Calculated properties

rhombohedral Ti₂CoCuSb₂ [R3m], (11-20) surface plane, 4.2-Å-thick slab; GGA-PBEsol; specific surface energy: 1.35 J m⁻²
NaBi [P4/mmm], (110) surface, 9.6 Å film; PET-OMAD-S (machine-learned potential); specific surface energy: 0.28 J m⁻²